Crystal & Space group & System & Functional & Result \\
\hline
2H-AlN & - & S–S defect pair (S$_{N}$–S$_{N}$), charge -1, spin 1/2, about Cs symmetry, nucleus: N with 4 Al at 1.83 to 1.89 Å, 1.89 Å from the atom with the most spin, mean of 2 alike & hybrid DFT (HSE06) & ¹⁴N isotropic hyperfine coupling constant 39.2 MHz; nitrogen-14 anisotropic hyperfine parameter (A∥ − a)/2 2.01 MHz; quadrupolar coupling constant C$_{Q}$ for nitrogen-14 -0.55 MHz; nuclear quadrupole coupling asymmetry η 0.57; Voronoi atomic spin population ρ 0.056 electrons; site-projected net spin of s character (PAW sphere) 0.013 electrons \\
c-BN & - & Be–Be defect pair (Be$_{B}$–Be$_{B}$), charge -1, spin 1/2, about C2v symmetry, nucleus: N with 4 B at 1.55 to 1.57 Å, 2.47 Å from the atom with the most spin, mean of 4 alike & DD-PBE0 on HSE06 geometries & ¹⁴N isotropic hyperfine coupling constant 2.02 MHz; nitrogen-14 anisotropic hyperfine parameter (A∥ − a)/2 1.94 MHz; quadrupolar coupling constant C$_{Q}$ for nitrogen-14 0.26 MHz; Voronoi atomic spin population ρ 0.029 electrons \\
wurtzite GaN & P63mc & Ag on Ga's site, charge +1, spin 3/2, about C3v symmetry, nucleus: N with 4 Ga at 1.93 to 1.96 Å, 4.93 Å from the atom with the most spin, mean of 6 alike & hybrid DFT (HSE06) & ¹⁴N isotropic hyperfine coupling constant 0.92 MHz; nitrogen-14 anisotropic hyperfine parameter (A∥ − a)/2 0.66 MHz; quadrupolar coupling constant C$_{Q}$ for nitrogen-14 0.17 MHz; nuclear quadrupole coupling asymmetry η 0.38; Voronoi atomic spin population ρ 0.034 electrons; site-projected net spin of s character (PAW sphere) 0.002 electrons \\
β-Si$_{3}$N$_{4}$ & - & Tc-on-Si substitution (Tc$_{Si}$), charge +2, spin 1/2, about Cs symmetry, nucleus: N with 2 Si at 1.79 Å and 1 Tc at 1.85 Å, 1.85 Å from the atom with the most spin & hybrid DFT (HSE06) & ¹⁴N isotropic hyperfine coupling constant 6.35 MHz; nitrogen-14 anisotropic hyperfine parameter (A∥ − a)/2 10.9 MHz; quadrupolar coupling constant C$_{Q}$ for nitrogen-14 -1.32 MHz; nuclear quadrupole coupling asymmetry η 0.34; Voronoi atomic spin population ρ 0.197 electrons; site-projected net spin of s character (PAW sphere) 0.005 electrons \\